Calculated properties

We ran DFT-PBEsol on the (0001) surface of TiCo3 (R-3m) (6.1 Å film) and found that its total magnetic moment per atom is 0.75 μB/atom.
When orthorhombic TiSiO4 (Cmmm) is calculated with DFT-r2SCAN, the cell volume per atom is 9.1 Å³/atom.
We ran DFT-HSE06 on monoclinic Na2GeS3 (P2_1/c) and found that its computed maximum gap around the Fermi energy is 3.657 eV and its computed E_gap (HOMO-LUMO) is 3.657 eV.
We ran DFT-r2SCAN on monoclinic Rb2Se5 (010) (C2/m) (film thickness 21.2 Å) and found that its VBM depth below vacuum is 4.49 eV.
When Ti substituting for Bi in Li2YBiTe4 (P2/m) (1 in 4) is calculated with mTASK, the total spin magnetic moment of the cell is 1 μB and the largest single-site spin moment (m_max) is 1.100 μB.
We ran optB86b-vdW on monoclinic SrSnS2 (010) (Cm) (film thickness 8.8 Å) and found that its VBM depth below vacuum is 3.80 eV.
When a neutral Zn-on-Pd antisite (site 3 of 5) in ScPd14Zn (P4/mmm) (32-atom cell) is calculated with r2SCAN+SOC, the density of states N(E) averaged over approximately EF ± 0.4 eV is 0.957 states/eV per atom.
We ran DFT-HSE06 on P substituting for N (site 3 of 3) in Ti6CN5 (P-3m1) (1 in 20) and found that its density of states N(E) averaged over approximately EF ± 0.4 eV is 0.288 states/eV per atom.
When monoclinic Sc2Co3Cu3Au (Cm) is calculated with MACE-MPA-0 (machine-learned potential), the highest Γ-point phonon frequency of the simulation cell is 247.2 cm^-1.
We ran DFT-HSE06 on a neutral Si-on-Sc antisite defect in trigonal Sc3Si5 (P31m) (cell size N_atoms = 24) (remark: doubtful: the average over energy may be far from the value at the Fermi level itself, and can even change the other way) and found that its density of states N(E) averaged over approximately EF ± 0.4 eV is 0.288 states/eV per atom.
When a Mg atom occupying an Al lattice site in NiAs-type AlAs (P6_3/mmc) (1-in-18 replacement) is calculated with DFT-r2SCAN, the ΔE_sub is -0.26 eV.
We ran LDA (VWN) on cubic ScZrRu2 (Fm-3m) (remark: doubtful: the average over energy may be far from the value at the Fermi level itself, and can even change the other way) and found that its density of states N(E) averaged over approximately EF ± 0.4 eV is 0.529 states/eV per atom.